Simulation summary

With r2SCAN, we obtain for cleavage through a sheet of Be on Cu sites in the (111) plane of Cu (space group Fm-3m) (4.52 Be per nm² or 1 per 4 primitive cells of the plane, neutral cell, cut between atomic planes 2.06 Å apart) a tensile stress across the cleavage plane when rigidly opened by 2.2 Å of 4.18 GPa.
Calculations on cleavage through a sheet of Cd on Co sites in the (0001) plane of Co (space group P6₃/mmc) (4.78 Cd atoms/nm² (1 per 4 primitive surface cells), charge-neutral supercell, cleaved between atomic layers 1.98 Å apart) with PBEsol yield a tensile stress across the cleavage plane when rigidly opened by 2.2 Å of 5.04 GPa.
Calculations on cleavage through a sheet of interstitial H in the (111) plane of Si (space group Fd3̄m) (3.9 H atoms/nm² (1 per 2 primitive surface cells), charge-neutral supercell, cleaved between atomic layers 2.36 Å apart) with r2SCAN yield a tensile stress across the cleavage plane when rigidly opened by 0.25 Å of 11.5 GPa, a tensile stress across the cleavage plane when rigidly opened by 0.45 Å of 12.9 GPa, a tensile stress across the cleavage plane when rigidly opened by 0.65 Å of 12.3 GPa, a tensile stress across the cleavage plane when rigidly opened by 0.9 Å of 10.7 GPa, a tensile stress across the cleavage plane when rigidly opened by 1.4 Å of 6.99 GPa and a tensile stress across the cleavage plane when rigidly opened by 2.2 Å of 1.37 GPa.